According to PBE, cubic CoFe₂Mn (Fm3̄m) has a volume of 11.4 Å³/atom.
At the r2SCAN+rVV10 level, trigonal Ni₃Ba₄C₁₈ (P3̄m1) shows a density of 4.67 g/cm³, an energy above competing phases of 20 meV/atom, a cohesive energy of 6.62 eV/atom and a states at Fermi level of 0.27 per eV per atom.
According to r2SCAN, Na3Ni2(SO4)2F3 (Fmm2) has a density of 3.34 g/cm³, an energy above competing phases of 12 meV/atom and a cohesive energy of 4.38 eV/atom.
At the PBE level, orthorhombic CaN₆ (Fddd) shows a density of 2.14 g/cm³, an energy above competing phases of 86 meV/atom and a cohesive energy of 4.92 eV/atom. Measurements on CaN6 (Fddd) find a density of 2.2 g/cm³.
According to r2SCAN, Ta4V2Ni3Si3 (Amm2) (remark: the magnetic order is undecided) has a net moment of 0.00 μB/atom.
At the r2SCAN level, Ti4NbS5 (P-6m2) shows a density of 4.92 g/cm³, an energy above competing phases of 12 meV/atom, a cohesive energy of 5.53 eV/atom and a states at Fermi level of 0.43 per eV per atom.
At the r2SCAN+D4 level, rhombohedral BiLuTe₃ (R3m) shows a density of 7.49 g/cm³ and an energy above competing phases of 23 meV/atom.
At the PBE level, ScTeCl (Pmmn) shows an energy of formation of -1.62 eV/atom.